Zn2SeO [No. 115] by DFT-LDA -> c13 93.26 GPa, c33 112.9 GPa, c44 24.95 GPa, Poisson's ratio (Voigt–Reuss–Hill average) 0.385, v_L (polycrystal) 4.966 km/s, transverse elastic wave velocity in the polycrystal 2.150 km/s
TlMnF6 (thallium manganese fluoride) [No. 148] by GGA-PBEsol -> c13 7.43 GPa, c33 35.32 GPa, c44 24.79 GPa, largest atomic spin magnetic moment 2.558 μB, Poisson's ratio (Voigt–Reuss–Hill average) -0.112, v_L (polycrystal) 2.057 km/s
Mo4S2Se5Te [No. 156] by GFN1-xTB (tight binding) (remark: doubtful: it relaxed to a cell whose proportions differ from the given one's by over 8%) -> c13 12.62 GPa, c33 88.51 GPa, c44 7.62 GPa, Poisson's ratio (Voigt–Reuss–Hill average) 0.283
Mn4FePtNi4 [P4mm] by GGA-PBEsol -> c13 157.2 GPa, c33 173.0 GPa, c44 120.8 GPa, largest atomic spin magnetic moment 3.440 μB, Poisson's ratio (Voigt–Reuss–Hill average) 0.360
ordered LuTe0.5S0.5 [No. 166] by r²SCAN -> c13 59.09 GPa, c33 145.1 GPa, c44 61.61 GPa, Poisson's ratio (Voigt–Reuss–Hill average) 0.304, v_L (polycrystal) 3.851 km/s, transverse elastic wave velocity in the polycrystal 2.042 km/s
Lu2CN2O2 [No. 194], constrained to the In2CN2O2 lattice by r²SCAN -> c13 120.3 GPa, c33 297.0 GPa, c44 9.10 GPa, Poisson's ratio (Voigt–Reuss–Hill average) 0.415
MgSc2SiN4 [I-42m], on the lattice of MgGa2SiN4 by r²SCAN -> c13 259.1 GPa, c33 245.9 GPa, c44 58.77 GPa, Poisson's ratio (Voigt–Reuss–Hill average) 0.446, v_L (polycrystal) 8.597 km/s, transverse elastic wave velocity in the polycrystal 2.696 km/s
LuRhH6 (lutetium rhodium hydride) [No. 166] by GGA-PBEsol -> c13 52.46 GPa, c33 142.8 GPa, c44 39.00 GPa, Poisson's ratio (Voigt–Reuss–Hill average) 0.263, v_L (polycrystal) 4.493 km/s, transverse elastic wave velocity in the polycrystal 2.547 km/s
BaIn2O4 (barium indium oxide) [No. 139], constrained to the SrIn2O4 lattice by rev-vdW-DF2 -> c13 113.0 GPa, c33 300.9 GPa, c44 30.80 GPa, Poisson's ratio (Voigt–Reuss–Hill average) 0.350
CdSnTe2 (cadmium tin telluride) [No. 123] by GGA-PBEsol -> c13 21.86 GPa, c33 112.3 GPa, c44 14.58 GPa, Poisson's ratio (Voigt–Reuss–Hill average) 0.302, v_L (polycrystal) 3.445 km/s, transverse elastic wave velocity in the polycrystal 1.834 km/s
L10 VIr by GAM -> c13 195.1 GPa, c33 388.1 GPa, c44 193.5 GPa, Poisson's ratio (Voigt–Reuss–Hill average) 0.267, v_L (polycrystal) 5.531 km/s, transverse elastic wave velocity in the polycrystal 3.119 km/s
MoFeGaC (molybdenum iron gallium carbide) [No. 164] by GGA-PBEsol -> c13 168.9 GPa, c33 323.6 GPa, c44 113.5 GPa, largest atomic spin magnetic moment 1.137 μB, Poisson's ratio (Voigt–Reuss–Hill average) 0.307, v_L (polycrystal) 6.248 km/s